DFT results

Task: estimate the r²SCAN result for MgO2Zn (space group R3m) (uniaxial strain ε = -1.5% along [11-20]).
Answer: V/N 12 Å³ per atom

Task: estimate the GGA-PBEsol result for CaCd2Cs2S4 (space group C2/m) (uniaxial strain ε = -1.2% along [100]).
Answer: V/N 28 Å³ per atom

Q: What does DFT-LDA give for Te2Zr (space group R-3m) (biaxially strained by +1% in the (0001) plane)?
A: The V/N is 30 Å³ per atom.

Q: What does r²SCAN give for AgAlHgTe3 (space group Cm)?
A: The V/N is 32 Å³ per atom.

Q: What does SG4 give for AgPd (space group P4/nmm) ((4,4) superlattice)?
A: The V/N is 16 Å³ per atom.

Q: What does r²SCAN give for Al2InN4Sc (space group R-3m)?
A: The V/N is 10 Å³ per atom.

Task: estimate the r²SCAN result for Rh2TiZn (space group Fm-3m).
Answer: V/N 14 Å³ per atom

Task: estimate the vdW-DF2 result for In3Mg2Zr3 (space group C222).
Answer: V/N 24 Å³ per atom

Q: What does HSE12 give for B3CMo6 (space group Amm2)?
A: The V/N is 11 Å³ per atom.

Task: estimate the r2SCAN+D4 result for AgKO2 (space group C2/c).
Answer: V/N 19 Å³ per atom

Q: What does MS-PBEl give for BaO8Se2Sr (space group R-3)?
A: The V/N is 17 Å³ per atom.

Q: What does GGA-PBEsol give for Li3Lu2ScSe6 (space group P-31m)?
A: The V/N is 21 Å³ per atom.

Q: What does r²SCAN give for Au2Cd3Mg3Pt4 (space group I4/mmm)?
A: The V/N is 17 Å³ per atom.

Q: What does GGA-PBEsol give for Al2Ba2O5 (space group C2/m)?
A: The V/N is 14 Å³ per atom.

Task: estimate the r2SCAN+SOC result for Nb3HfCN3 (space group P4mm).
Answer: V/N 11 Å³ per atom

Task: estimate the PBEsol+D3(BJ) result for BiSeCl (space group P63mc).
Answer: V/N 27 Å³ per atom